Computed values

formula	system	theory	remark	result
bare C54-TiSi2(001)	reaction Hf(NMe2)4 → C8H23HfN4* + H* (by C-H scission; Hf(NMe2)4 = tetrakis(dimethylamido)hafnium) at a full inhibitor layer of butanal (bound by butanal → C4H7O* + H*; 3.8 per nm²), less one molecule per cell,, 1.57 nm² cell	r2SCAN+rVV10	the inhibitors move aside, over an unknown barrier; the slab has a lower form	reacting C–H bond distance at the saddle point 1.94 Å; reacting H–Ti bond distance at the saddle point 1.94 Å; reacting C–Si bond distance at the saddle point 3.28 Å
bare (110) face of tungsten	reaction Mo(cht)(CO)3 → C10H7MoO3* + H* (by C-H scission; Mo(cht)(CO)3 = tricarbonyl(cycloheptatriene)molybdenum) at a full inhibitor layer of trimethoxy(propyl)silane (bound by Si(nPr)(OMe)3 → SiC5H13O2* + CH2O* + ½ H2; 2.0 per nm²), less one molecule per cell,, cell footprint 1.48 nm²	r2SCAN+rVV10	the reference layer relaxed to a lower form	reacting C–H bond distance at the saddle point 1.62 Å; reacting H–W bond distance at the saddle point 1.78 Å; reacting C–W bond distance at the saddle point 2.31 Å
bare (111) face of copper	reaction Ta(NMe2)5 → C10H29N5Ta* + H* (by C-H scission; Ta(NMe2)5 = pentakis(dimethylamido)tantalum) at a full inhibitor layer of acetic acid (bound by AcOH → C2H3O2* + ½ H2; 6.7 per nm²), less one molecule per cell,, cell footprint 1.48 nm²	r2SCAN+rVV10	the inhibitors move aside, over an unknown barrier	reacting C–H bond distance at the saddle point 1.80 Å; reacting H–Cu bond distance at the saddle point 2.73 Å; reacting C–Cu bond distance at the saddle point 3.04 Å
bare (0001) face of ruthenium	reaction RuCp2 → C10H9Ru* + H* (by C-H scission; RuCp2 = bis(cyclopentadienyl)ruthenium) at a full inhibitor layer of trimethoxy(propyl)silane (bound by Si(nPr)(OMe)3 → SiC6H15O3* + ½ H2; 1.9 per nm²), less one molecule per cell,, cell footprint 1.57 nm²	r2SCAN+rVV10	-	reacting C–H bond distance at the saddle point 1.52 Å; reacting H–Ru bond distance at the saddle point 1.66 Å; reacting C–Ru bond distance at the saddle point 2.02 Å
bare (110) face of molybdenum	reaction Ru(tmm)(CO)3 → C7H5O3Ru* + H* (by C-H scission; Ru(tmm)(CO)3 = tricarbonyl(trimethylenemethane)ruthenium) at a full inhibitor layer of (dimethylamino)trimethylsilane (bound by SiMe3(NMe2) → SiC5H14N* + ½ H2; 2.0 per nm²), cell footprint 1.54 nm²	r2SCAN+rVV10	-	reacting C–H bond distance at the saddle point 1.60 Å; reacting H–Mo bond distance at the saddle point 1.79 Å; reacting C–Mo bond distance at the saddle point 2.41 Å
TiN (100), bare	reaction Ru(EtCp)2 → C14H17Ru* + H* (by C-H scission, on the surface's metal atoms; Ru(EtCp)2 = bis(ethylcyclopentadienyl)ruthenium) at a full inhibitor layer of N,N-dimethylaniline (bound by PhNMe2 → C8H10N* + ½ H2; 2.2 per nm²), cell footprint 1.78 nm²	r2SCAN+rVV10	-	reacting C–H bond distance at the saddle point 1.67 Å; reacting H–Ti bond distance at the saddle point 1.82 Å; reacting C–Ti bond distance at the saddle point 2.26 Å
bare Co(0001)	reaction Ru(tmm)(CO)3 → C7H5O3Ru* + H* (by C-H scission; Ru(tmm)(CO)3 = tricarbonyl(trimethylenemethane)ruthenium) at a full inhibitor layer of (dimethylamino)trimethylsilane (bound by SiMe3(NMe2) → SiC5H14N* + ½ H2; 2.0 per nm²), less one molecule per cell,, 1.47 nm² cell	r2SCAN+rVV10	an unconfirmed saddle	reacting C–H bond distance at the saddle point 1.74 Å; reacting H–Co bond distance at the saddle point 3.16 Å; reacting C–Co bond distance at the saddle point 3.24 Å